Computed values

Crystal; Symmetry; Theory; Wavelength at the reflectance minimum [nm]; Reflectance at the dip minimum [%]
B₄Pr; P4/mbm, no. 127; DFT-r2SCAN; 540; 31
Rh₂Sr₃Zn; R3̄c, no. 167; DFT-r2SCAN; 420; 41
GaLaMgY; F4̄3m, no. 216; DFT-r2SCAN; 420; 56
CdEuMgTl; F4̄3m, no. 216; DFT-r2SCAN; 440; 53
Mg2RhPt3Si4; P-4m2; DFT-r2SCAN; 540; 52
Ge₂SrZn₂; I4/mmm, no. 139; DFT-r2SCAN; 450; 46
heazlewoodite (Ni₃S₂); -; DFT-r2SCAN; 420; 46
AgTe₃; Im3̄m, no. 229; r2SCAN+rVV10; 420; 18